Computed values

binary-encounter-Bethe (BEB) theory on Hartree-Fock orbitals with an ωB97M-V threshold predicts that gaseous SbMe2(iPr) (name: isopropyldimethylantimony) (remark: this method missed its lab check) has a peak total electron-impact ionization cross section of 18.8 Å².
binary-encounter-Bethe (BEB) theory on G0W0 levels//ωB97X-D3(BJ) gives gaseous HfCl2(OMe) (name: dichloro(methoxo)hafnium) (remark: not checked against measurements) a peak total electron-impact ionization cross section of 16.2 Å² and an electron energy at the peak of the ionization cross section of 71 eV.
binary-encounter-Bethe (BEB) theory on Hartree-Fock orbitals with an ωB97M-V threshold gives gaseous SiMeF3 (name: trifluoro(methyl)silane) (remark: this method missed its lab check) a peak total electron-impact ionization cross section of 7.43 Å².
binary-encounter-Bethe (BEB) theory on G0W0 levels//ωB97X-D3(BJ) predicts that gaseous PH2(OiPr) (name: isopropoxyphosphine) (remark: this method missed its lab check) has a peak total electron-impact ionization cross section of 14.6 Å².
binary-encounter-Bethe (BEB) theory on Hartree-Fock orbitals with an ωB97M-V threshold predicts that gaseous Ca(O2CH) (name: (formato)calcium) (remark: this method missed its lab check) has a peak total electron-impact ionization cross section of 8.29 Å².
binary-encounter-Bethe (BEB) theory on Hartree-Fock orbitals with an ωB97M-V threshold gives gaseous SbBr2(NH2) (name: amidodibromoantimony) (remark: this method missed its lab check) a peak total electron-impact ionization cross section of 14.4 Å².
binary-encounter-Bethe (BEB) theory on G0W0 levels//ωB97X-D3(BJ) gives gaseous Ru(OMe) (name: methoxoruthenium) (remark: not checked against measurements) a peak total electron-impact ionization cross section of 13.3 Å² and an electron energy at the peak of the ionization cross section of 72 eV.
binary-encounter-Bethe (BEB) theory on G0W0 levels//ωB97X-D3(BJ) gives gaseous LaMe2 (name: dimethyllanthanum) (remark: not checked against measurements) a peak total electron-impact ionization cross section of 15.2 Å² and an electron energy at the peak of the ionization cross section of 57 eV.
binary-encounter-Bethe (BEB) theory on Hartree-Fock orbitals with an ωB97M-V threshold gives gaseous GeMe3(vinyl) (name: trimethyl(vinyl)germane) (remark: this method missed its lab check) a peak total electron-impact ionization cross section of 17.0 Å².
binary-encounter-Bethe (BEB) theory on G0W0 levels//ωB97X-D3(BJ) predicts that gaseous Mo(CO)(PMe3) (name: carbonyl(trimethylphosphine)molybdenum) (remark: not checked against measurements) has a peak total electron-impact ionization cross section of 26.5 Å² and an electron energy at the peak of the ionization cross section of 66 eV.
binary-encounter-Bethe (BEB) theory on G0W0 levels//ωB97X-D3(BJ) gives gaseous Ta(NH2)3 (name: triamidotantalum) (remark: not checked against measurements) a peak total electron-impact ionization cross section of 15.9 Å² and an electron energy at the peak of the ionization cross section of 64 eV.
binary-encounter-Bethe (BEB) theory on Hartree-Fock orbitals with an ωB97M-V threshold gives gaseous Ge(OH)(iPr-amd) (name: (N,N'-diisopropylacetamidinato)(hydroxo)germanium) (remark: this method missed its lab check) a peak total electron-impact ionization cross section of 28.7 Å².
binary-encounter-Bethe (BEB) theory on G0W0 levels//ωB97X-D3(BJ) gives gaseous CH2BrI (name: bromoiodomethane) (remark: this method missed its lab check) a peak total electron-impact ionization cross section of 12.6 Å².
binary-encounter-Bethe (BEB) theory on Hartree-Fock orbitals with an ωB97M-V threshold predicts that gaseous Ge(O)Me2 (name: dimethyloxogermanium) (remark: this method missed its lab check) has a peak total electron-impact ionization cross section of 10.4 Å².
binary-encounter-Bethe (BEB) theory on Hartree-Fock orbitals with an ωB97M-V threshold predicts that gaseous Zn(allyl)Cl (name: (allyl)chlorozinc) (remark: this method missed its lab check) has a peak total electron-impact ionization cross section of 13.0 Å².
binary-encounter-Bethe (BEB) theory on G0W0 levels//ωB97X-D3(BJ) predicts that gaseous GeCl3(NEt2) (name: trichloro(diethylamino)germane) (remark: this method missed its lab check) has a peak total electron-impact ionization cross section of 26.8 Å².